Calculated properties

* stannite Cu2ZnGeSe4 (I-42m), +1% biaxial strain in the (100) plane: r²SCAN lattice constant c 11.30 Å, density 5.497 g/cm³, mean distance to the nearest neighbour 2.412 Å, shortest distance from Zn to its first shell of neighbours 2.482 Å, longest distance from Zn to its first shell of neighbours 2.482 Å, strain normal to the (100) plane -1.191 %; vs experiment: unstrained Cu2ZnGeSe4 (I-42m): c = 11.04 Å (reported as stannite, Cu/Zn disorder likely, X-ray diffraction); unstrained Cu2ZnGeSe4 (tetragonal stannite, I-42m): density 5.5 g/cm³ (observed)